Simulation summary

Task: estimate the HSE06 ΔSCF on r²SCAN+rVV10 geometries result for an N atom (in C4H13N2Si; bonded to 2 C and Si) of the adsorbed product of the step O-H* + SiH(NMe2)3 → O-SiH(NMe2)2* + HNMe2 on OH-terminated α-cristobalite SiO2(101) bearing 4.9 single Si–OH groups per square nanometer (coverage 0.61 × 10¹⁴ cm⁻²) (remark: not checked against measurements; the product may have lower forms).
Answer: N 1s binding energy shift with respect to N bound to 2 C and one Si in gaseous tris(dimethylamino)silane 0.50 eV

Task: estimate the r²SCAN ΔSCF on r²SCAN+rVV10 geometries result for an N atom (in C6H18HfN3; bonded to 2 C and Hf; one of 2 alike) of the adsorbed product of the step N-H* + Hf(NMe2)4 → N-Hf(NMe2)3* + HNMe2 on aminated m-HfO2(001) (3.8 μ-NH2 nm⁻², 3.8 μ-OH nm⁻²) (coverage 0.95 × 10¹⁴ cm⁻²) (remark: not checked against measurements; the surface is metastable, as it has a lower form; the product may have lower forms).
Answer: N 1s XPS chemical shift vs. N bonded to 2 C and one Hf in gaseous tetrakis(dimethylamido)hafnium -1.13 eV, initial-state contribution to the N 1s core-level shift relative to N bonded to 2 C and Hf in gas-phase Hf(NMe2)4 -0.20 eV and final-state contribution to the N 1s binding energy shift relative to N bonded to 2 C and Hf in gas-phase Hf(NMe2)4 -0.93 eV